Computed values

Task: estimate the G0W0@ωB97X-D3(BJ)//ωB97X-D3(BJ) result for gaseous AlH(SiMe3) (name: hydrido(trimethylsilyl)aluminium) (remark: not checked against measurements).
Answer: binding energy of occupied level 13, counted from the highest, with levels of like energy grouped 22.9 eV

Task: estimate the G0W0@ωB97X-D3(BJ)//ωB97X-D3(BJ) result for gaseous ZrCl(NMe2)2 (name: chlorobis(dimethylamido)zirconium) (remark: not checked against measurements).
Answer: binding energy of occupied level 13, counted from the highest, with levels of like energy grouped 15.6 eV, binding energy of occupied level 14, counted from the highest, with levels of like energy grouped 15.6 eV, binding energy of occupied level 15, counted from the highest, with levels of like energy grouped 16.2 eV, binding energy of occupied level 16, counted from the highest, with levels of like energy grouped 20.0 eV, binding energy of occupied level 17, counted from the highest, with levels of like energy grouped 23.1 eV and binding energy of occupied level 18, counted from the highest, with levels of like energy grouped 23.5 eV

Q: What does G0W0@ωB97X-D3(BJ)//ωB97X-D3(BJ) give for gaseous GeCl2(NEtMe) (name: dichloro(ethylmethylamido)germanium) (remark: not checked against measurements)?
A: The binding energy of occupied level 13, counted from the highest, with levels of like energy grouped is 13.6 eV, the binding energy of occupied level 14, counted from the highest, with levels of like energy grouped is 14.4 eV, the binding energy of occupied level 15, counted from the highest, with levels of like energy grouped is 15.5 eV, the binding energy of occupied level 16, counted from the highest, with levels of like energy grouped is 15.9 eV, the binding energy of occupied level 17, counted from the highest, with levels of like energy grouped is 16.3 eV and the binding energy of occupied level 18, counted from the highest, with levels of like energy grouped is 17.8 eV.

Q: What does G0W0@ωB97X-D3(BJ)//ωB97X-D3(BJ) give for gaseous IrCl(OH) (name: chloro(hydroxo)iridium) (remark: not checked against measurements)?
A: The binding energy of occupied level 13, counted from the highest, with levels of like energy grouped is 13.9 eV, the binding energy of occupied level 14, counted from the highest, with levels of like energy grouped is 14.6 eV, the binding energy of occupied level 15, counted from the highest, with levels of like energy grouped is 14.9 eV, the binding energy of occupied level 16, counted from the highest, with levels of like energy grouped is 17.8 eV, the binding energy of occupied level 17, counted from the highest, with levels of like energy grouped is 18.2 eV and the binding energy of occupied level 18, counted from the highest, with levels of like energy grouped is 24.9 eV.

Q: What does G0W0@ωB97X-D3(BJ)//ωB97X-D3(BJ) give for gaseous PtO(OH) (name: hydroxooxoplatinum) (remark: not checked against measurements)?
A: The binding energy of occupied level 13, counted from the highest, with levels of like energy grouped is 16.1 eV, the binding energy of occupied level 14, counted from the highest, with levels of like energy grouped is 18.6 eV, the binding energy of occupied level 15, counted from the highest, with levels of like energy grouped is 29.1 eV, the binding energy of occupied level 16, counted from the highest, with levels of like energy grouped is 30.4 eV and the binding energy of occupied level 17, counted from the highest, with levels of like energy grouped is 31.7 eV.

Q: What does G0W0@ωB97X-D3(BJ)//ωB97X-D3(BJ) give for gaseous BMe2Ph (name: dimethyl(phenyl)borane)?
A: The binding energy of occupied level 13, counted from the highest, with levels of like energy grouped is 17.3 eV and the binding energy of occupied level 14, counted from the highest, with levels of like energy grouped is 19.5 eV.

Task: estimate the G0W0@ωB97X-D3(BJ)//ωB97X-D3(BJ) result for gaseous Si(OMe)2(OEt) (name: ethoxodimethoxosilicon) (remark: not checked against measurements).
Answer: binding energy of occupied level 13, counted from the highest, with levels of like energy grouped 16.0 eV, binding energy of occupied level 14, counted from the highest, with levels of like energy grouped 16.7 eV, binding energy of occupied level 15, counted from the highest, with levels of like energy grouped 16.7 eV, binding energy of occupied level 16, counted from the highest, with levels of like energy grouped 17.9 eV, binding energy of occupied level 17, counted from the highest, with levels of like energy grouped 20.6 eV and binding energy of occupied level 18, counted from the highest, with levels of like energy grouped 22.6 eV

Q: What does G0W0@ωB97X-D3(BJ)//ωB97X-D3(BJ) give for gaseous MoF3Cl2 (name: dichlorotrifluoromolybdenum) (remark: not checked against measurements)?
A: The binding energy of occupied level 13, counted from the highest, with levels of like energy grouped is 16.4 eV, the binding energy of occupied level 14, counted from the highest, with levels of like energy grouped is 16.8 eV, the binding energy of occupied level 15, counted from the highest, with levels of like energy grouped is 17.0 eV, the binding energy of occupied level 16, counted from the highest, with levels of like energy grouped is 17.7 eV, the binding energy of occupied level 17, counted from the highest, with levels of like energy grouped is 17.8 eV and the binding energy of occupied level 18, counted from the highest, with levels of like energy grouped is 18.4 eV.

Q: What does G0W0@ωB97X-D3(BJ)//ωB97X-D3(BJ) give for gaseous Fe(CO)4(PH3) (name: tetracarbonyl(phosphine)iron) (remark: not checked against measurements)?
A: The binding energy of occupied level 13, counted from the highest, with levels of like energy grouped is 19.3 eV, the binding energy of occupied level 14, counted from the highest, with levels of like energy grouped is 22.3 eV and the binding energy of occupied level 15, counted from the highest, with levels of like energy grouped is 34.4 eV.

Q: What does G0W0@ωB97X-D3(BJ)//ωB97X-D3(BJ) give for gaseous Mo(PF3)2 (name: bis(trifluorophosphine)molybdenum) (remark: not checked against measurements; a ground state's spin is unsure)?
A: The binding energy of occupied level 13, counted from the highest, with levels of like energy grouped is 18.1 eV, the binding energy of occupied level 14, counted from the highest, with levels of like energy grouped is 18.6 eV, the binding energy of occupied level 15, counted from the highest, with levels of like energy grouped is 21.8 eV, the binding energy of occupied level 16, counted from the highest, with levels of like energy grouped is 37.4 eV and the binding energy of occupied level 17, counted from the highest, with levels of like energy grouped is 38.9 eV.

Q: What does G0W0@ωB97X-D3(BJ)//ωB97X-D3(BJ) give for gaseous Mo(O2CH)3 (name: tris(formato)molybdenum) (remark: not checked against measurements)?
A: The binding energy of occupied level 13, counted from the highest, with levels of like energy grouped is 20.7 eV, the binding energy of occupied level 14, counted from the highest, with levels of like energy grouped is 21.0 eV, the binding energy of occupied level 15, counted from the highest, with levels of like energy grouped is 31.0 eV and the binding energy of occupied level 16, counted from the highest, with levels of like energy grouped is 34.1 eV.

Task: estimate the G0W0@ωB97X-D3(BJ)//ωB97X-D3(BJ) result for gaseous TaCl3(OEt) (name: trichloro(ethoxo)tantalum) (remark: not checked against measurements).
Answer: binding energy of occupied level 13, counted from the highest, with levels of like energy grouped 14.4 eV, binding energy of occupied level 14, counted from the highest, with levels of like energy grouped 15.6 eV, binding energy of occupied level 15, counted from the highest, with levels of like energy grouped 17.0 eV, binding energy of occupied level 16, counted from the highest, with levels of like energy grouped 17.0 eV, binding energy of occupied level 17, counted from the highest, with levels of like energy grouped 17.1 eV and binding energy of occupied level 18, counted from the highest, with levels of like energy grouped 21.3 eV

Q: What does G0W0@ωB97X-D3(BJ)//ωB97X-D3(BJ) give for gaseous SiCl(OMe)2 (name: chlorodimethoxosilicon) (remark: not checked against measurements)?
A: The binding energy of occupied level 13, counted from the highest, with levels of like energy grouped is 16.2 eV, the binding energy of occupied level 14, counted from the highest, with levels of like energy grouped is 16.8 eV, the binding energy of occupied level 15, counted from the highest, with levels of like energy grouped is 18.1 eV, the binding energy of occupied level 16, counted from the highest, with levels of like energy grouped is 22.7 eV, the binding energy of occupied level 17, counted from the highest, with levels of like energy grouped is 23.3 eV and the binding energy of occupied level 18, counted from the highest, with levels of like energy grouped is 25.1 eV.

Q: What does G0W0@ωB97X-D3(BJ)//ωB97X-D3(BJ) give for gaseous BMe2(NMe3) (name: dimethyl(trimethylamine)boron) (remark: not checked against measurements)?
A: The binding energy of occupied level 13, counted from the highest, with levels of like energy grouped is 17.8 eV, the binding energy of occupied level 14, counted from the highest, with levels of like energy grouped is 21.0 eV, the binding energy of occupied level 15, counted from the highest, with levels of like energy grouped is 21.0 eV, the binding energy of occupied level 16, counted from the highest, with levels of like energy grouped is 21.8 eV, the binding energy of occupied level 17, counted from the highest, with levels of like energy grouped is 23.8 eV and the binding energy of occupied level 18, counted from the highest, with levels of like energy grouped is 30.0 eV.

Q: What does G0W0@ωB97X-D3(BJ)//ωB97X-D3(BJ) give for gaseous SiMe2(OEt)2 (name: diethoxydimethylsilane)?
A: The binding energy of occupied level 13, counted from the highest, with levels of like energy grouped is 16.3 eV, the binding energy of occupied level 14, counted from the highest, with levels of like energy grouped is 16.6 eV and the binding energy of occupied level 15, counted from the highest, with levels of like energy grouped is 17.5 eV.

Task: estimate the G0W0@ωB97X-D3(BJ)//ωB97X-D3(BJ) result for gaseous CuF(OH) (name: fluoro(hydroxo)copper) (remark: not checked against measurements).
Answer: binding energy of occupied level 13, counted from the highest, with levels of like energy grouped 14.8 eV, binding energy of occupied level 14, counted from the highest, with levels of like energy grouped 15.5 eV, binding energy of occupied level 15, counted from the highest, with levels of like energy grouped 15.9 eV, binding energy of occupied level 16, counted from the highest, with levels of like energy grouped 16.1 eV, binding energy of occupied level 17, counted from the highest, with levels of like energy grouped 17.9 eV and binding energy of occupied level 18, counted from the highest, with levels of like energy grouped 30.9 eV

Q: What does G0W0@ωB97X-D3(BJ)//ωB97X-D3(BJ) give for gaseous Ru(dmbd)(CO)3 (name: tricarbonyl(2,3-dimethylbutadiene)ruthenium) (remark: not checked against measurements)?
A: The binding energy of occupied level 13, counted from the highest, with levels of like energy grouped is 15.5 eV, the binding energy of occupied level 14, counted from the highest, with levels of like energy grouped is 15.7 eV, the binding energy of occupied level 15, counted from the highest, with levels of like energy grouped is 15.7 eV, the binding energy of occupied level 16, counted from the highest, with levels of like energy grouped is 16.4 eV, the binding energy of occupied level 17, counted from the highest, with levels of like energy grouped is 16.8 eV and the binding energy of occupied level 18, counted from the highest, with levels of like energy grouped is 18.7 eV.

Task: estimate the G0W0@ωB97X-D3(BJ)//ωB97X-D3(BJ) result for gaseous GeCl2(NH2) (name: amidodichlorogermanium) (remark: not checked against measurements).
Answer: binding energy of occupied level 13, counted from the highest, with levels of like energy grouped 17.7 eV, binding energy of occupied level 14, counted from the highest, with levels of like energy grouped 18.1 eV, binding energy of occupied level 15, counted from the highest, with levels of like energy grouped 24.8 eV, binding energy of occupied level 16, counted from the highest, with levels of like energy grouped 25.4 eV and binding energy of occupied level 17, counted from the highest, with levels of like energy grouped 27.5 eV